A pair made of a substitutional zinc dopant and an interstitial lithium atom in c-silicon (net spin 1 μB at charge 0 and 0 μB at charge -1) was studied in HISS (remark: the carrier changes its orbital on the way; such barriers missed their lab check, and real ones can be far lower), where its Marcus capture barrier (electron capture at charge 0) equals 1.04 eV and its Marcus capture barrier (hole capture at charge -1) equals 0.05 eV.

Zr on Hf's site next to interstitial H in monoclinic HfO2 [P21/c] (net spin 1 μB at charge 0 and 0 μB at charge -1, in a metastable form at charge 0) was studied in r²SCAN (remark: one charge is never the lowest (negative U); the host also self-traps holes; such barriers missed their lab check, and real ones can be far lower), where its Marcus capture barrier (hole capture at charge -1) equals 0.01 eV.

Within HISS, rhenium on the gallium site in wurtzite gallium(III) nitride (net spin 2 μB at charge +2 and 1 μB at charge +1) (remark: such barriers missed their lab check, and real ones can be far lower) is found to have a Marcus capture barrier (electron capture at charge +2) of 0.51 eV, a classical capture barrier from the configuration-coordinate curves (hole capture at charge +1) of 1.16 eV and a Marcus capture barrier (hole capture at charge +1) of 1.10 eV.

Within HISS, iridium on the silicon site in 4H-silicon carbide (on the hexagonal site of Si, net spin 1 μB at charge 0 and 2 μB at charge -1) (remark: such barriers missed their lab check, and real ones can be far lower) is found to have a Marcus capture barrier (electron capture at charge 0) of 0.46 eV.

Within HISS, arsenic on the oxygen site in β-gallia (on the O site with 3 Ga neighbours at a mean 1.91 Å, net spin 0 μB at charge +3 and 1 μB at charge +2, in a metastable form at charge +3) (remark: it has rearranged away from the named sites; one charge is never the lowest (negative U); the carrier changes its orbital on the way; such barriers missed their lab check, and real ones can be far lower) is found to have a Marcus capture barrier (electron capture at charge +3) of 0.00 eV.

Iridium on the silicon site in alpha-quartz silicon dioxide (net spin 1 μB at charge +2 and 0 μB at charge +1) was studied in r²SCAN (remark: one charge would lose its carrier to a band; from an extrapolated curve; such barriers missed their lab check, and real ones can be far lower), where its Marcus capture barrier (hole capture at charge +1) equals 0.43 eV.

Cr on Al's site in alpha-Al2O3 [R-3c] (net spin 4 μB at charge -1 and 5 μB at charge -2) was studied in HSE06 (remark: from an extrapolated curve; such barriers missed their lab check, and real ones can be far lower), where its Marcus capture barrier (electron capture at charge -1) equals 0.30 eV.

Rhodium on the silicon site in zinc-blende Si0.5Ge0.5 (an ordered alloy, net spin 1 μB at charge 0 and 0 μB at charge -1) was studied in HISS (remark: the same atoms are lower as another defect; such barriers missed their lab check, and real ones can be far lower), where its Marcus capture barrier (electron capture at charge 0) equals 0.05 eV and its Marcus capture barrier (hole capture at charge -1) equals 0.64 eV.

An interstitial hydrogen atom in beta-silicon nitride (net spin 1 μB at charge 0 and 0 μB at charge -1, in a metastable form at charge -1) was studied in HISS (remark: one charge is never the lowest (negative U); other motions may carry the capture; one vibration describes it poorly; such barriers missed their lab check, and real ones can be far lower), where its Marcus capture barrier (electron capture at charge 0) equals 0.18 eV.

Within r²SCAN, Ru on Zr's site in monoclinic ZrO2 [P21/c] (net spin 0 μB at charge -2 and 1 μB at charge -3) (remark: a lower electronic state was found; one charge is never the lowest (negative U); one vibration describes it poorly; one charge would lose its carrier to a band; the host also self-traps holes; from an extrapolated curve; such barriers missed their lab check, and real ones can be far lower) is found to have a Marcus capture barrier (hole capture at charge -3) of 0.51 eV.

Mn on Ge's site in diamond-cubic Ge [Fd-3m] (net spin 3 μB at charge 0 and 4 μB at charge -1) was studied in HSE06 (remark: may be a broken-symmetry spin state; such barriers missed their lab check, and real ones can be far lower), where its Marcus capture barrier (electron capture at charge 0) equals 1.84 eV and its Marcus capture barrier (hole capture at charge -1) equals 0.12 eV.

Within DD-r²SCAN, bismuth on the indium site in bixbyite indium sesquioxide [Ia-3] (on the In site with 6 O neighbours at a mean 2.19 Å, net spin 1 μB at charge +1 and 0 μB at charge 0) (remark: such barriers missed their lab check, and real ones can be far lower) is found to have a Marcus capture barrier (electron capture at charge +1) of 0.08 eV.